{"formula": "reduced-density amorphous InGaZnO4 (ρ = 5.53 g cm⁻³)", "case": "O atom (bonded to 1 In and 3 Zn; 3.15 Å from the defect) at interstitial H (charge -1; as a hydroxyl; nearest metals In at 2.5 Å, Ga at 2.5 Å, Ga at 2.6 Å, Zn at 2.6 Å and In at 3.1 Å)", "xc": "DFT-r2SCAN", "remark": "not checked against measurements; a learned potential made the glass; metals trap two of the electrons, and in HSE06 such forms are almost never as stable as charge +1; includes a lasting rearrangement of the glass; without the cell's charged background, about 0.2 eV higher per unit of positive charge; with the core hole its sign may differ", "initial-state O 1s binding-energy shift (relative to its element's mean in the defect-free film) [eV]": 0.06, "initial-state O 1s binding-energy shift (relative to the same atom without the defect) [eV]": -0.36}